Simulation summary

Crystal & Method & Remark & Standard deviation over sites of the reaction energy per H of filling the vacancy from H2 gas (charge 0 when empty and +1 when filled, Fermi level at the conduction band minimum) [eV] & Standard deviation over sites of the reaction energy per H of filling the vacancy from H2 gas (charge +2 when empty and +1 when filled, Fermi level at the conduction band minimum) [eV] \\
\hline
H at an O vacancy site in amorphous Sn Zn oxide with Sn and Zn in the atomic ratio 1:1 & HISS & a learned potential made the glass; not checked against measurements & 0.46 & 0.37 \\